monoclinic ordered Cs₂Sn₀.₅Ge₀.₅I₅.₅Cl₀.₅ (space group Cm)
functional: r²SCAN+D3(BJ)-ATM
mixing enthalpy with respect to R3̄m Cs₄SnGeCl₁₂ and R3̄m Cs₄SnGeI₁₂: 7.515 meV per atom